Calculated properties

Task: estimate the DFT-PBEsol result for a neutral Ni antisite on the Si site (Ni$_{Si}$) in Ni$_9$ZnSi$_2$ [P4/mmm, No. 123] (48-atom cell).
Answer: density of states N(E) averaged over approximately E$_F$ ± 0.4 eV 1.016 states/eV per atom, DOS spin polarization near E$_F$ -25.55 %, M$_{tot}$ per cell 8.964 μB and largest local spin magnetic moment μ$_{spin}$ 0.670 μB

Task: estimate the LAK result for MgSc$_2$Si$_2$ [P4/mbm, No. 127].
Answer: density of states N(E) averaged over approximately E$_F$ ± 0.4 eV 0.319 states/eV per atom

Task: estimate the DFT-PBEsol result for a Sb dopant on a Pt site (Sb$_{Pt}$) (6-fold site) in Pt$_3$Se$_4$ [I4$_1$/amd, No. 141] (1 in 12).
Answer: density of states N(E) averaged over approximately E$_F$ ± 0.4 eV 0.388 states/eV per atom

Q: What does DFT (r2SCAN) give for a neutral Al antisite on the Cu site (Al$_{Cu}$) in IrCuAl$_2$ [Cmme, No. 67] (32-atom cell)?
A: The density of states N(E) averaged over approximately E$_F$ ± 0.4 eV is 0.226 states/eV per atom.

Task: estimate the DFT (r2SCAN) result for a C dopant on a N site (C$_{N}$) (next to 2 Ru) in La$_2$RuN$_3$ [Immm, No. 71] (1 in 15).
Answer: density of states N(E) averaged over approximately E$_F$ ± 0.4 eV 0.604 states/eV per atom

Task: estimate the DFT (r2SCAN) result for CeIr$_2$Sn$_2$ [Cmme, No. 67] (remark: doubtful: the cells may be in different spin or electronic states, so their differences needn't come from the stated change).
Answer: density of states N(E) averaged over approximately E$_F$ ± 0.4 eV 1.003 states/eV per atom, DOS spin polarization near E$_F$ 48.06 % and largest local spin magnetic moment μ$_{spin}$ 0.854 μB

Task: estimate the HSE12 result for O substituting for N (next to 3 Hf and 3 Ti) in HfZrTi2N4 [R-3m] (6.25% O).
Answer: density of states N(E) averaged over approximately E$_F$ ± 0.4 eV 0.286 states/eV per atom

Q: What does hybrid DFT (HSE06) give for a neutral Ba vacancy (V$_{Ba}$) in BaPt$_4$In [F$\bar{4}$3m, No. 216] (24-atom cell)?
A: The density of states N(E) averaged over approximately E$_F$ ± 0.4 eV is 0.445 states/eV per atom.

Task: estimate the hybrid DFT (HSE06) result for Al4NP2Sb [Pmm2].
Answer: density of states N(E) averaged over approximately E$_F$ ± 0.4 eV 0.062 states/eV per atom

Task: estimate the SOGGA result for Ti$_7$Sn$_4$ [C2/m, No. 12].
Answer: density of states N(E) averaged over approximately E$_F$ ± 0.4 eV 1.056 states/eV per atom

Task: estimate the r2SCAN+rVV10 result for MnFeCo$_2$ [P4/mmm, No. 123].
Answer: density of states N(E) averaged over approximately E$_F$ ± 0.4 eV 0.507 states/eV per atom, DOS spin polarization near E$_F$ 21.32 % and largest local spin magnetic moment μ$_{spin}$ 3.167 μB

Q: What does HSE12s give for CaPdAu [C2/m, No. 12]?
A: The density of states N(E) averaged over approximately E$_F$ ± 0.4 eV is 0.288 states/eV per atom.